DFT results

[DFT (r2SCAN)] yttrium nickel arsenide (YNi4As2) (P4_2/mnm, no. 136): room-temperature resistivity = 41.1 μΩ·cm
[DFT (r2SCAN)] intermetallic Pt2Au4Ga (I4/mmm, no. 139): room-temperature resistivity = 4.5 μΩ·cm
[DFT (r2SCAN)] titanium silver carbide (Ti4Ag9C3) (P-3m1, no. 164): room-temperature resistivity = 9.3 μΩ·cm
[DFT (r2SCAN)] hafnium niobium nitride (Hf6NbN7) (R-3, no. 148): room-temperature resistivity = 39.9 μΩ·cm
[DFT (r2SCAN)] intermetallic LuCuAl4 (I4/mmm, no. 139): room-temperature resistivity = 8.9 μΩ·cm
[DFT (r2SCAN)] thorium beryllium boride (ThBeB3) (P4/mbm, no. 127): room-temperature resistivity = 19.3 μΩ·cm
[DFT (r2SCAN)] ScZr4B4C3 (P-3m1): room-temperature resistivity = 14.9 μΩ·cm
[DFT (r2SCAN)] zirconium silicide (Zr2Si3) (Pmmn, no. 59): room-temperature resistivity = 21.6 μΩ·cm
[DFT (r2SCAN)] antifluorite Rh2As: room-temperature resistivity = 4.5 μΩ·cm
[DFT (r2SCAN)] niobium molybdenum selenide (Nb2MoSe) (P4/nmm, no. 129): room-temperature resistivity = 80.0 μΩ·cm
[DFT (r2SCAN)] HfZn (Pm-3m): room-temperature resistivity = 20.3 μΩ·cm
[DFT (r2SCAN)] Ca2Ni9Ga8 (R-3m): room-temperature resistivity = 17.2 μΩ·cm
[DFT (r2SCAN)] intermetallic Mg2HfIr2Cu (P4/mmm, no. 123): room-temperature resistivity = 10.1 μΩ·cm
[DFT (PBEsol)] rubidium oxide (Rb5O) (P4/mbm, no. 127): room-temperature resistivity = 17.5 μΩ·cm
[DFT (r2SCAN)] titanium carbosilicide MAX phase: room-temperature resistivity = 19.0 μΩ·cm; vs experimental value: resistivity 22.2 μΩ cm (312 MAX phase, ceramic, 298 K)
[DFT (r2SCAN)] NiRh3Be16Al4 (P-43m): room-temperature resistivity = 41.3 μΩ·cm
[DFT (r2SCAN)] intermetallic DyCuAl (P-62m, no. 189): room-temperature resistivity = 35.9 μΩ·cm
[DFT (r2SCAN)] Ti3CN2 (P-3m1, no. 164): room-temperature resistivity = 16.6 μΩ·cm
[DFT (PBEsol)] intermetallic Pd2AgHg (I4/mmm, no. 139): room-temperature resistivity = 2.2 μΩ·cm
[DFT (r2SCAN)] intermetallic KAg3Au2 (P6/mmm, no. 191): room-temperature resistivity = 7.2 μΩ·cm
[DFT (r2SCAN)] scandium hafnium nitride (ScHfN2) (P4/mmm, no. 123): room-temperature resistivity = 10.1 μΩ·cm
[DFT (r2SCAN)] PdSn (Pnma): room-temperature resistivity = 11.9 μΩ·cm
[DFT (r2SCAN)] C14 Laves phase ScTc2 (P6_3/mmc, no. 194): room-temperature resistivity = 90.6 μΩ·cm
[DFT (r2SCAN)] potassium magnesium boride (KMgB4) (P6/mmm, no. 191): room-temperature resistivity = 16.4 μΩ·cm
[DFT (r2SCAN)] intermetallic ScCuGa4 (I4/mmm, no. 139): room-temperature resistivity = 13.2 μΩ·cm
[DFT (r2SCAN)] intermetallic Ni3CuBe4 (Im-3m, no. 229): room-temperature resistivity = 8.5 μΩ·cm
[DFT (r2SCAN)] ReOs3B4 (P-6m2): room-temperature resistivity = 10.1 μΩ·cm
[DFT (r2SCAN)] ScZr2B4C (R-3m, no. 166): room-temperature resistivity = 17.0 μΩ·cm
[DFT (r2SCAN)] Hf2BTe (P6_3/mmc, no. 194): room-temperature resistivity = 30.2 μΩ·cm
[DFT (r2SCAN)] intermetallic Hf2Ti4Os5Hg (P4/mmm, no. 123): room-temperature resistivity = 32.9 μΩ·cm
[DFT (r2SCAN)] RbAg3Au2 (Cmcm): room-temperature resistivity = 21.2 μΩ·cm
[DFT (r2SCAN)] magnesium silver boride (Mg2AgB3) (R-3m, no. 166): room-temperature resistivity = 10.7 μΩ·cm